First-principles data

* Ra2SrPtO6 in Fm-3m: PBEsol DOS near E_F (about ±0.4 eV) 0.649 states/eV per atom
* CaLa2ThN4 in I4/mmm: HSE06 volume per atom 17.6 A^3/atom
* TmSeO₃Cl in Pnma, No. 62, (0 1 0) surface, 6.9 Å thin film: HSE06 highest spin magnetic moment among all atomic sites 1.968 μB
* PtNi₅ in P4/mmm, No. 123, (1 1 0) surface, 5.5 Å thin film: optPBE-vdW net magnetic moment μ 0.61 μB per atom
* MnFeCo₃Ni₃ in Pmmm, No. 47: LDA DOS near E_F (about ±0.4 eV) 1.338 states/eV per atom, spin polarisation in the vicinity of the Fermi level -15.98 %, highest spin magnetic moment among all atomic sites 2.817 μB
* Rb₂Pt₃Se₄ in Fmmm, No. 69: TASK calculated largest E_g near the Fermi energy 1.693 eV, calculated E_LUMO − E_HOMO 1.693 eV
* Si2CN4 in Pc, Fe substituting for Si, 1 in 8: SCAN total spin moment per cell 4 μB, highest spin magnetic moment among all atomic sites 3.735 μB
* Mn5Si3-type Zr5Si3 in P63/mcm, Co substituting for Si, 1 in 12: r2SCAN (remark: doubtful) substitution energy 2.73 eV
* TaNbCo2Cu2 in Cm, neutral Cu vacancy (next to 1 Co and 5 Cu), 36-atom cell: r2SCAN DOS near E_F (about ±0.4 eV) 1.103 states/eV per atom
* Zr₂Si in I4/mmm, No. 139, (1 0 0) surface, 7.7 Å thin film: LDA DOS near E_F (about ±0.2 eV) 1.176 states/eV per atom
* TiTaRu2 in Cmmm, neutral Ru vacancy (8-fold site), 24-atom cell, from the pure elements: r2SCAN+SOC E_f 1.81 eV
* Hf₂AlC MAX phase: PET-MAD-S 1.6 (machine-learned potential) elastic stiffness constant C44 114.2 GPa, isotropic Poisson ratio (VRH) 0.169, aggregate compressional wave velocity V_P 5.303 km/s, speed of sound (shear waves, polycrystal) 3.348 km/s, elastic Debye temperature θ_D 432.4 K
* ScRuGa3 in Pm-3m, Cd substituting for Ga (14-fold site), 1 in 18: MS-PBEl DOS near E_F (about ±0.4 eV) 0.368 states/eV per atom
* Al₂NP in R3m, No. 160, (11-20) surface, 3.5 Å thin film: MACE-MPA-0 (machine-learned potential) surface energy 0.64 J m-2
* Nb3Ru5B2 in P4/mbm, neutral Ru vacancy (4-fold site), 40-atom cell: HISS DOS near E_F (about ±0.4 eV) 0.164 states/eV per atom
* Zn₅In₂TeSe₇ in Cm, No. 8: r2SCAN heat of formation -0.75 eV atom⁻¹